{"compound": "acidic hydrolysis of SiF3-H with H3O⁺ in aqueous solution (Si–H bond scission)", "system": "extra explicit waters: 3, etchant: 1 M, mechanism: associative, path: alternative to the lowest found", "method": "PBE0-D3(BJ)/SMD//B3LYP-D4", "remark": "this method missed its lab check; probably too high, as the hydronium must stay beside the bond", "maximum Gibbs energy rise from the reactants or any minimum to a later transition state at 25 °C [kJ mol⁻¹]": 98.4}
{"compound": "the aqueous cleavage of the Si-N bond of SiF3-NHSiF3 (a cluster model of silicon nitride) by water (helped by H3PO4)", "system": "3 further explicit waters, etchant at 1 mol/L, an alternative to the lowest path found, associative path", "method": "r²SCAN-D4/SMD//B3LYP-D4", "remark": "this method missed its lab check; rough, as a constrained structure stands in for a saddle; ωB97M-V's Si-N barriers are far below those from measured etch rates", "maximum Gibbs energy rise from the reactants or any minimum to a later transition state at 25 °C [kJ mol⁻¹]": 26.2}
{"compound": "H3PO4-assisted hydrolysis of the Si–O bond in the SiO2 cluster model SiF3-OSi(OH)F2 in aqueous solution", "system": "3 extra explicit H2O, [etchant] = 1 M, second alternative to the lowest path found, associative", "method": "LC-ωPBE-D3(BJ)/SMD//B3LYP-D4", "remark": "this method missed its lab check; rough, as a constrained structure stands in for a saddle", "maximum Gibbs energy rise from the reactants or any minimum to a later transition state at 25 °C [kJ mol⁻¹]": 51.0}
{"compound": "ClO⁻-mediated Si–H bond oxidation of the SiGe model cluster SiH(GeH3)2–H in aqueous solution", "system": "with 3 extra water molecules treated explicitly, 1 mol L⁻¹ etchant, oxidation via a multistep mechanism", "method": "ωB97M-V/SMD//B3LYP-D4", "remark": "this method missed its lab check; only the oxidant's O transfer was searched, and its Cl transfer may be much faster", "maximum Gibbs energy rise from the reactants or any minimum to a later transition state at 25 °C [kJ mol⁻¹]": 100.4, "base-10 logarithm of the per-bond Eyring rate in s⁻¹ at 25 °C and an etchant concentration of 1 mol L⁻¹": -4.8, "Eyring log(k2/M⁻¹ s⁻¹) per bond at 25 °C and infinite dilution": -4.8}
{"compound": "wet-chemical Ge-Si bond oxidation in SiGe (GeH3-SiH3 cluster) by aqueous H2O2 containing NH3", "system": "3 extra waters included explicitly, relative to the preassociated etchant at 1 M, multistep oxidation path", "method": "PBE0-D3(BJ)/SMD//B3LYP-D4", "remark": "this method missed its lab check; ωB97M-V's barriers for Ge and SiGe are far above those from measured etch rates", "maximum Gibbs energy rise from the reactants or any minimum to a later transition state at 25 °C [kJ mol⁻¹]": 73.8, "decadic logarithm of the Eyring–Polanyi rate per bond in s⁻¹ at 25 °C with the pre-formed etchant complex at 1 mol dm⁻³": -0.1}
{"compound": "breaking of the Mo-O bond in a cluster model of MoO3, MoO2(OH)-OMoO2OH, on reaction with HBr in the aqueous phase", "system": "with 3 extra waters treated explicitly, 1 mol L⁻¹ preassembled etchant, metal first coordinates the incoming group", "method": "PBE0-D3(BJ)/SMD//B3LYP-D4", "remark": "this method missed its lab check; the vibrations don't confirm a saddle; the metal has fewer neighbors than in many solids, so may react far more easily than its film; the metal may hold too few waters; ωB97M-V's barriers on metals are below measured ones; forms with a further bridge, which can be much lower, were left out", "maximum Gibbs energy rise from the reactants or any minimum to a later transition state at 25 °C [kJ mol⁻¹]": 55.9, "decadic logarithm of the Eyring–Polanyi rate per bond in s⁻¹ at 25 °C with the pre-formed etchant complex at 1 mol dm⁻³": 3.0}
{"compound": "reaction in which HF2⁻ cleaves the B–O bond of the borosilicate glass model fragment B(OH)2-OSi(OH)3 in an aqueous medium", "system": "etchant at 1 mol/L, no additional explicit waters, associative path", "method": "r²SCAN-D4/SMD//B3LYP-D4", "remark": "this method missed its lab check; with so few waters the barrier may be far off", "maximum Gibbs energy rise from the reactants or any minimum to a later transition state at 25 °C [kJ mol⁻¹]": 57.0, "base-10 logarithm of the per-bond Eyring rate in s⁻¹ at 25 °C and an etchant concentration of 1 mol L⁻¹": 2.8}
{"compound": "aqueous Si-Ge scission with HF2⁻ as the etching species (Si(OH)3-Ge(SiH3)3 cluster for SiGe)", "system": "3 extra explicit H2O, [etchant] = 1 M, associative pathway", "method": "ωB97M-V/C-PCM//B3LYP-D4", "remark": "this method missed its lab check; ωB97M-V's barriers for Ge and SiGe are far above those from measured etch rates", "maximum Gibbs energy rise from the reactants or any minimum to a later transition state at 25 °C [kJ mol⁻¹]": 52.0, "base-10 logarithm of the per-bond Eyring rate in s⁻¹ at 25 °C and an etchant concentration of 1 mol L⁻¹": 3.7}